{"formula": "CdSb2Se2S2", "sg": "Pnma", "case": "(001) surface", "xc": "r²SCAN+D4", "valence band maximum below the vacuum level [eV]": 5.94}
{"formula": "Na4CaC3N6", "sg": "Im-3m", "xc": "r²SCAN", "remark": "without LO-TO splitting", "ω_max(Γ) [cm⁻¹]": 2059}
{"formula": "Mg6Sc2N", "sg": "P-3m1", "xc": "r²SCAN", "ρ_calc [g/cm3]": 2.25, "E_compound − E_competing phases [meV per atom]": 14, "cohesion energy [eV/atom]": 3.05, "density of states at the Fermi energy [per eV per atom]": 0.50}
{"formula": "LiCu2Sn", "sg": "P63/mmc", "case": "(11-20) surface", "xc": "r²SCAN", "electron work function [eV]": 4.14}
{"formula": "GaP", "sg": "R3m", "case": "bands: hse06, direction: fastest, kelvin: 300, field: 100, length: 50", "xc": "ensemble Monte Carlo (on r²SCAN's valleys corrected by HSE06)", "longitudinal electron mobility (∥ E, Monte Carlo) [cm² V⁻¹ s⁻¹]": 400}
{"formula": "GaYPr8", "sg": "P4/mmm", "xc": "GGA-PBEsol", "remark": "4f moments left out", "magnetic moment per atom [μB/atom]": 0.00}
{"formula": "AgAl3Sb2Te2", "sg": "P-4m2", "case": "carriers: holes", "xc": "PBEsol, with HSE06's band energies", "hole mobility along the highest-mobility axis (full matrix elements) [cm² V⁻¹ s⁻¹]": 460, "in-plane hole mobility (ab plane of a tetragonal, trigonal or hexagonal crystal) [cm² V⁻¹ s⁻¹]": 460, "hole mobility parallel to the c axis of a uniaxial crystal [cm² V⁻¹ s⁻¹]": 300, "hole weighted mobility μ_w (mobility × DOS mass^(3/2)) [cm² V⁻¹ s⁻¹]": 90, "hole momentum relaxation time [fs]": 110, "magnitude of the Seebeck coefficient at a hole concentration of 10¹⁸ cm⁻³ in that model [μV K⁻¹]": 340}
{"formula": "ZnAg5Pd6", "sg": "P2/m", "xc": "r²SCAN", "ρ_calc [g/cm3]": 10.98, "E_compound − E_competing phases [meV per atom]": 6, "cohesion energy [eV/atom]": 3.53, "density of states at the Fermi energy [per eV per atom]": 0.35}
{"formula": "wulfenite (PbMoO4)", "sg": "I41/a", "xc": "r²SCAN+U", "theoretical E_g [eV]": 3.03}
{"formula": "TiNb4O5", "sg": "R-3m", "xc": "GGA-PBEsol", "magnetic moment per atom [μB/atom]": 0.00}
{"formula": "Sn4AlInNa2", "sg": "P21", "case": "(001) surface plane", "xc": "r²SCAN+rVV10", "surface energy per unit area [J/m²]": 0.75}
{"formula": "Sc2B2Se", "sg": "P-6m2", "xc": "r²SCAN", "G [GPa]": 120, "modulus of elasticity in tension [GPa]": 280}